Computed values

According to HSE, a neutral Se antisite on the S site in orthorhombic CdMg$_3$S$_2$Se$_2$ (Cmm2, #35) (32-atom cell) has an average nearest-neighbor outward relaxation at the defect site of 0.091 angstrom and a maximum change in position of a host atom of 0.098 angstrom.
According to DFT-LDA, the tetragonal Cr-Ga compound Cr$_4$Ga(101) surface (I4/m, #87) (7.9 Å film) (remark: doubtful: it includes the strain energy of another functional's geometry) has an E$_{surf}$ of 3.26 J m-2.
According to optB88-vdW, a neutral Te vacancy defect (3-fold site) in rhombohedral zirconium indium telluride Zr$_4$InTe$_8$ (R-3m, #166) (26-atom cell) has a near-Fermi-level density of states (DOS, window half-width ≈ 0.4 eV) of 0.511 states/eV per atom.
According to GGA-PBEsol, tetragonal titanium copper germanide TiCu$_2$Ge (P4/mmm, #123) has a B$_0$ of 148 GPa.